Simulation summary

Within MACE-MPA-0 (machine-learned potential), Ru2Sb3 [R-3c] is found to have a formation enthalpy of -0.10 eV/atom. Zr3TiIn2C2 [P3m1] was studied in r²SCAN+rVV10, where its formation enthalpy equals -0.84 eV/atom. Within PET-MAD-S 1.6 (machine-learned potential), CsClF2 [R-3m] is found to have a formation enthalpy of -1.81 eV/atom. Within RPA@r²SCAN, rhombohedral La1 Li1 S2 [No. 166] (remark: doubtful: it includes the strain energy of another functional's geometry) is found to have a formation enthalpy of -2.09 eV/atom.